DFT results

A surface N atom (bonded to 2 Si, and to Si of the adsorbate; 0.2 Å below the adsorbate-free surface's top heavy atom) beside reacted SiH4 (split into SiH3 (on N and Si) and H (on Si)) on adsorbate-free β-Si₃N₄(0001) (coverage 0.67 per nm²) was studied in r²SCAN ΔSCF on r²SCAN+rVV10 geometries (remark: its lab check passed, but had no case like this; the surface is metastable, as it has a lower form; other products may be lower), where its N 1s XPS peak position on a binding-energy scale zeroed at the adsorbate-free surface's vacuum level and calibrated with one measured line equals 403.61 eV, its E_B(N 1s) − E_B(substrate N 1s) equals 0.97 eV, its initial-state contribution to the N 1s core-level shift relative to the substrate peak equals 0.83 eV and its relaxation contribution to the N 1s chemical shift with respect to the substrate peak equals 0.14 eV.

Within ωB97M-V/SMD//B3LYP-D4 with 12 explicit outer waters, aqueous [YF4(OH)(H2O)]²⁻ (octahedral, singlet) is found to have a total IAO charge on the outer water molecules of -0.59 e.

The reaction HfI4 → HfI3* + I* at a full inhibitor layer of (dimethylamino)trimethylsilane (bound by SiMe3(NMe2) → SiC5H14N* + ½ H2; 2.0 per nm²) on clean W(110) (1.48 nm² cell, gas at 10 Pa) was studied in transition-state theory on rev-vdW-DF2//r²SCAN+rVV10 (remark: not checked against measurements; from a constrained structure, not a true saddle; the inhibitors move aside, over an unknown barrier; the rate leaves out the wait in a deeper state, so may be far too fast; the top may be a constrained point on the way into the layer; with estimated vibrations), where its log10 of the site-normalised net rate (s⁻¹) at 150 °C, parallel reactions not considered equals 0.6, its log10 of the site-normalised net rate (s⁻¹) at 250 °C, parallel reactions not considered equals -0.2 and its log10 of the site-normalised net rate (s⁻¹) at 350 °C, parallel reactions not considered equals -2.3.

Within binary-encounter-Bethe (BEB) theory on Hartree-Fock orbitals with an ωB97M-V threshold, gaseous MoCpH(CO)3 (name: tricarbonyl(cyclopentadienyl)hydridomolybdenum) (remark: not checked against measurements; Hartree-Fock's electronic state may differ from DFT's) is found to have a total EI cross section (8 eV) of 0.0210 Å², a total EI cross section (10 eV) of 0.544 Å², a total EI cross section (12 eV) of 1.69 Å², a total EI cross section (15 eV) of 3.52 Å², a total EI cross section (20 eV) of 7.50 Å² and a total EI cross section (30 eV) of 14.6 Å².

cyclo[C(CH)CHCHCHCH]* + * → cyclo[C(C)CHCHCHCH]* + H* over Rh(111) was studied in harmonic transition-state theory on rev-vdW-DF2 (remark: this method missed its lab check on barriers), where its log10 of the rate constant of the forward reaction in s⁻¹ at 200 °C equals 8.2, its log10 of the rate constant of the forward reaction in s⁻¹ at 300 °C equals 9.1, its log10 of the rate constant of the forward reaction in s⁻¹ at 400 °C equals 9.7 and its base-10 logarithm of the per-site reverse rate constant in s⁻¹ at 300 °C and unit coverages equals 8.1.

RuCl(CO)3 adsorbed on Ru/Si-terminated CsCl-type RuSi(110) was studied in rev-vdW-DF2 (remark: this method missed its lab check; some starts fell apart, so it may be short-lived), where its E_f [Ru(s)/CH₄(g)/H₂O(g)/HCl(g)/H₂(g) references] equals 3.49 eV.

a carbon dangling bond (C on a top-layer Si site, with three C neighbors) near the interface between SiO₂ and the polar faces of 4H-SiC (model 4) (0.9 Å into the 4H-SiC from interface 1, the Si face, (0001), of 4H-SiC against SiO2, total charge 0, reaction: C• + H2 → C-H + H) was studied in RPBE + transition-state theory with a kT/h prefactor (remark: one path at one site in one model; the same calculation in HSE06 missed its lab check), where its log10 k_f (k_f in s⁻¹, ZPE-corrected) at 125 °C equals 6.6 and its log10 k_f (k_f in s⁻¹, ZPE-corrected) at 400 °C equals 9.4.

the gas-phase ion-pair process e⁻ + TaO(NH₂)₃ → TaO(NH₂)₂⁺ + NH₂⁻ + e⁻ was studied in PBE0-D3(BJ)//ωB97X-D3(BJ) (remark: not checked against measurements), where its thermodynamic energy threshold E_thr at 0 K equals 10.88 eV.

Within harmonic transition-state theory on RPBE//rev-vdW-DF2, the reaction Co(EtCp)* → Co* + (EtCp)* on Si-terminated CoSi2(111) (remark: no saddle was found on the path) is found to have a log10 of the rate constant of the forward reaction in s⁻¹ at 200 °C of -1.7, a log10 of the rate constant of the forward reaction in s⁻¹ at 300 °C of 1.1, a log10 of the rate constant of the forward reaction in s⁻¹ at 400 °C of 3.1 and a base-10 logarithm of the per-site reverse rate constant in s⁻¹ at 300 °C and unit coverages of 10.7.

A Hf atom (bonded to 7 O at 2.00 to 2.56 Å; 2.0 Å into the amorphous Hf0.5Zr0.5O2 from the SiO2/Hf0.5Zr0.5O2 interface nearest the channel's lower face) in a stack of Si(001)/SiO₂/Hf₀.₅Zr₀.₅O₂ stack was studied in PBEsol ΔSCF on HSE06 geometries (remark: atoms' shifts narrowly missed their lab check; one small model of the interface; a final state kept from drawing electrons into an empty level; the frozen core made Hf's shifts 21% too large in test molecules), where its core-level shift (CLS) of Hf 4f from its mean binding energy at interior sites of the amorphous Hf₀.₅Zr₀.₅O₂ equals -0.07 eV, its Hf 4f binding energy shift without final-state screening, measured from the average line inside the amorphous Hf₀.₅Zr₀.₅O₂ equals -0.14 eV and its electronic relaxation contribution to the Hf 4f BE shift from the average over interior hafnium atoms of the amorphous Hf₀.₅Zr₀.₅O₂ equals 0.07 eV.

An I atom (in ISi; bonded to Si) of reacted SiI4 (split into ISi (on O and Ru) and 3 × I (on Ru)) on (2×2)-O/Ru(0001) (0.25 ML, hcp hollow) (coverage 0.99 per nm²) was studied in PBEsol ΔSCF on r²SCAN+rVV10 geometries (remark: not checked against measurements; other products may be lower), where its I 3d5/2 BE shift (after adding the work function of the surface without adsorbates, reference: I attached to Si in SiI₄ vapor) equals -1.67 eV.

Within DD-PBE0, O_i in amorphous InGaZnO₄ with a low mass density of 5.24 g/cm³ (at a site where it rests at charge 0 as a peroxide ion, with O bonded to Zn at 1.96 Å, Zn at 2.10 Å, In at 2.23 Å, and O bonded to Zn at 2.01 Å, In at 2.32 Å) (remark: a learned potential made the glass; not checked against measurements, and a related check on crystals missed; a single hole may be bound too weakly; one site in one model) is found to have a U_eff of -0.62 eV.

Co_W in C1 W2 in P-31m was studied in PBEsol on r²SCAN geometries (remark: not checked against measurements), where its Co impurity formation energy, referenced to bulk Co and bulk W equals 0.76 eV.

Zr_Hf in m-HfO₂ (neutral, 1e20 defects/cm³) was studied in PBEsol (partly with r²SCAN force constants) + T-matrix and Boltzmann transport (remark: the same calculation in r2SCAN missed its lab check; the host's anharmonic force constants fit less well than usual), where its mean phonon scattering rate at 1.5 THz due solely to defect-induced IFC changes equals 0.017 ns⁻¹, its mean phonon scattering rate at 2 THz due solely to defect-induced IFC changes equals 0.050 ns⁻¹, its mean phonon scattering rate at 3 THz due solely to defect-induced IFC changes equals 0.28 ns⁻¹, its mean phonon scattering rate at 4 THz due solely to defect-induced IFC changes equals 0.66 ns⁻¹, its mean phonon scattering rate at 6 THz due solely to defect-induced IFC changes equals 0.72 ns⁻¹ and its mean phonon scattering rate at 8 THz due solely to defect-induced IFC changes equals 3.5 ns⁻¹.

The reaction Si2H6(g) → SiH3* + SiH3* (dissociative adsorption) at the two atoms of one dimer (bare Si and bare Si) on Si₀.₅Ge₀.₅(001)-(2×1) with H background coverage around the reaction site (2.46 nm² cell) was studied in r²SCAN+rVV10 (remark: not checked against measurements; one random arrangement of the alloy), where its E_ads before reaction (negative = bound) equals -0.43 eV and its energy of reaction, from isolated reactants to product equals -2.64 eV.

An inhibitor layer of HCOOH (bound by HCOOH + OH* → CHO2* + H2O) on amorphous SiO₂ with a methylated surface, used as a model of SiOCH, having 2.8 Si-CH₃ and 1.4 OH per square nanometer (1.45 nm² cell) was studied in rev-vdW-DF2//r²SCAN+rVV10 (remark: r2SCAN+rVV10 missed its lab check on layers' densities and losses; another form might fill its gaps; one patch of a glass that a learned potential made; the full layer is unfavourable at 200 °C and 100 Pa; the slab may have a lower form), where its saturation uptake per unit area, until sites run out or further molecules gain over 0.5 eV less than the first equals 1.4 molecules per nm².